Calculated properties

Ca3Ga3Al (Imm2)
functional: r²SCAN
D_calc: 3.44 g cm⁻³
energy relative to the most stable decomposition products: 26 meV atom⁻¹
cohesive energy: 3.12 eV/atom
Fermi-level density of states: 0.44 per eV per atom

OsAs4 (C2221)
functional: HSE
calculated minimum direct energy gap: 1.39 eV

InZr2S4 (P2/m)
functional: r²SCAN
magnetization M: 0.00 Bohr magnetons per atom

cubic ScHf3N4 (Pm-3m)
functional: r²SCAN
√⟨v_F²⟩: 10.67 10⁵ m/s
plasma frequency ωp along a: 8.03 eV
plasma frequency along the b axis: 8.03 eV
ωp,c: 8.03 eV

tetragonal Zr4Al5 (I4/mmm), (301) face
functional: r²SCAN
work function Φ: 4.31 eV

monoclinic SrAl2O4 (P2_1)
functional: r²SCAN
bulk modulus B0: 87 GPa

tetragonal Be2TeSe (I-42d)
functional: Boltzmann equation in the hybrid HSE06
off-diagonal fraction κOD/κL at room temperature from phonon Boltzmann transport at the HSE06 level: 0.00 %
ratio of maximum to minimum directional lattice thermal conductivity at room temperature from the Boltzmann transport equation with HSE06: 1.01
lowest directional lattice thermal conductivity at room temperature from the Boltzmann transport equation with HSE06: 46.13 W m⁻¹ K⁻¹
mean ratio of phonon linewidth to phonon frequency at room temperature from the Boltzmann equation with HSE06 force constants: 0.20 %
orientation-averaged phonon thermal conductivity at room temperature calculated with the HSE06 hybrid functional: 46.3 W m⁻¹ K⁻¹

Mg2Ga2Se2S3 (P-3m1)
functional: r2SCAN+rVV10
D_calc: 3.83 g cm⁻³
energy relative to the most stable decomposition products: 2 meV atom⁻¹
cohesive energy: 3.89 eV/atom

tetragonal MgHgSi2P4 (I-4)
functional: r²SCAN
mean atomic volume: 20.9 Å³ per atom

tetragonal Ca4Te3S (P-4m2)
functional: r2SCAN+rVV10
mean atomic volume: 36.4 Å³ per atom

orthorhombic Zr4BN (Imma)
functional: r²SCAN
D_calc: 6.12 g cm⁻³
energy relative to the most stable decomposition products: 51 meV atom⁻¹
cohesive energy: 6.53 eV/atom
Fermi-level density of states: 0.34 per eV per atom

monoclinic Mg3In2S6 (C2/m)
functional: r²SCAN
D_calc: 3.70 g cm⁻³
energy relative to the most stable decomposition products: 68 meV atom⁻¹
cohesive energy: 3.72 eV/atom